First-principles data

Compound & Space group & Method & Result \\
\hline
orthorhombic MnInZrSe3 & Cmcm, orthorhombic & r2SCAN meta-GGA & Mn 3d electron count per atom (filled states) 5.5; occupied Mn 3d band center relative to the Fermi level -3.46 eV; In 5s electron count per atom (filled states) 1.9; occupied In 5s band center relative to the Fermi level -4.21 eV; In 5p electron count per atom (filled states) 1.0; Zr 4d electron count per atom (filled states) 2.9 \\
orthorhombic RbUMoO6 & Imma, orthorhombic & r2SCAN+U & distance to the convex hull 105 meV per atom; calculated density 5.59 g/cm3 \\
monoclinic Cu3Si & C2/m, monoclinic & r2SCAN meta-GGA & elastic stiffness constant C44 71.7 GPa; elastic stiffness constant C55 64.8 GPa; elastic stiffness constant C66 52.0 GPa; elastic stiffness constant C15 19.2 GPa; elastic stiffness constant C25 19.1 GPa; elastic stiffness constant C35 -34.4 GPa \\
tetragonal Sc3MgZr2 & P4/mmm, tetragonal & r2SCAN meta-GGA & Sc 3d electron count per atom (filled states) 1.8; occupied Sc 3d band center relative to the Fermi level -1.03 eV; Zr 4d electron count per atom (filled states) 3.3; occupied Zr 4d band center relative to the Fermi level -1.12 eV \\
monoclinic Zn2MnSiO4(OH)2 & P21/c, monoclinic & r2SCAN+U & average manganese spin moment with its induced spin polarisation included 5 μB \\
cubic Fr2KYbI6 & Fm-3m, cubic & r2SCAN+rVV10 & distance to the convex hull 35 meV per atom; calculated density 4.86 g/cm3; E_form (SOC) -1.588 eV atom⁻¹ \\
monoclinic Ga2Te2ICl & Cm, monoclinic & r2SCAN+rVV10 & Bader partial charge averaged over Ga sites 0.90 e; Bader partial charge averaged over Te sites -0.41 e; Bader partial charge averaged over I sites -0.37 e; Bader partial charge averaged over Cl sites -0.60 e \\
rhombohedral Na2Pd3In & R-3m, rhombohedral & r2SCAN meta-GGA & reflectance at 450 nm 57 %; reflectance at 550 nm 56 %; reflectance at 633 nm 59 %; reflectance at 650 nm 59 % \\
orthorhombic Y3RuSi3 & Pnma, orthorhombic & r2SCAN meta-GGA & closest Ru–Si contact distance 2.45 Å; shortest Si–Si distance 2.54 Å; closest Y–Si contact distance 2.84 Å \\
orthorhombic ordered RuGa0.75Al0.25 & Pmmm, orthorhombic & r2SCAN meta-GGA & optical dielectric constant (real part, 633 nm) -1.3; absorptive part ε_2 of the complex permittivity for 633 nm light 3.8 \\
ScPO4 & P63mc & r2SCAN meta-GGA & electric field gradient V_zz at Sc 0.157 ×10²¹ V/m²; η of the EFG at Sc 0.00; magnitude of the Sc quadrupole coupling constant 0.835 MHz; maximum scandium nuclear quadrupole resonance (NQR) frequency 0.179 MHz; electric field gradient V_zz at P 0.00 ×10²¹ V/m² \\
monoclinic Sc4RhBi & P21/m, monoclinic & r2SCAN meta-GGA & Drude plasma energy ħΩ_p 1.63 eV; square root of the mean-square Fermi velocity 1.88 ×10⁵ m/s; ρ_0λ product 37.8 ×10⁻¹⁶ Ω m²; minimum unscreened plasma frequency 1.46 eV; maximum plasma frequency 1.81 eV; best-axis ρλ 32.5 ×10⁻¹⁶ Ω m² \\
cubic ScMgZrZn & F-43m, cubic & r2SCAN meta-GGA & volume per atom 20 Å³ per atom \\
orthorhombic Rh3B2 & Fdd2, orthorhombic & r2SCAN meta-GGA & optical dielectric constant (real part, 633 nm) -3.2; absorptive part ε_2 of the complex permittivity for 633 nm light 17 \\
orthorhombic Hf2Ni3Rh3 & Pmmm, orthorhombic & r2SCAN meta-GGA & magnetization M 0.2 Bohr magnetons per atom \\
double perovskite Sr2MgMoO6 & I4/m, tetragonal & r2SCAN meta-GGA & calculated density 5.29 g/cm3 \\